DFT results

Formula	Case	Functional	Remark	Result
the reaction HiPr-amd* → iPr-amd* + H* on Ni/Si-terminated NiSi(111)	HiPr-amd: N,N'-diisopropylacetamidine, iPr-amd: N,N'-diisopropylacetamidinate	optB88-vdW//rev-vdW-DF2	not checked against measurements	energy of reaction with all species adsorbed separately -0.44 eV
gaseous LuBr3	name: lutetium tribromide	binary-encounter-Bethe (BEB) theory on Hartree-Fock orbitals with an ωB97M-V threshold	not checked against measurements; Hartree-Fock's electronic state may differ from DFT's	Maxwellian electron-impact ionization rate coefficient at Te = 2 eV 3.9e-16 m³/s; Maxwellian electron-impact ionization rate coefficient at Te = 3 eV 3.6e-15 m³/s; Maxwellian electron-impact ionization rate coefficient at Te = 5 eV 2.4e-14 m³/s; Maxwellian electron-impact ionization rate coefficient at Te = 10 eV 1.2e-13 m³/s